Simulation summary

| formula | symmetry | method | result |
|---|---|---|---|
| monoclinic Mg2Pb2S2SeTe | Pm, No. 6 | PET-OMat-S (machine-learned potential) | frequency of the lowest Γ-point optical mode (negative values denote imaginary frequencies) 25.68 cm⁻¹ |
| Co4Cu3 | R-3m | PBEsol | unit-cell edge length a 2.471 Å; c 42.86 Å; calculated density 9.371 g cm⁻³; average nearest-neighbor distance ⟨d_NN⟩ 2.423 Å |